Simulation summary

When the neutral point defect v$_\text{C}$ (next to 1 Mo, 4 Ti and 1 V) in Ti$_6$VMoC$_4$ (R3m) (24-atom cell) is calculated with HSE06, the density of electronic states g(E) within roughly 0.4 eV on either side of the Fermi level is 0.514 states/eV per atom.
When a neutral F vacancy (site 1 of 3) in KTi₂F₇ (#65) (30-atom cell) is calculated with r2SCAN, the density of electronic states g(E) within roughly 0.4 eV on either side of the Fermi level is 0.189 states/eV per atom, the electron spin polarization in an energy window around E$_F$ is 99.70 %, the M$_{tot}$ per cell is 7 μB and the maximum local spin moment is 0.982 μB.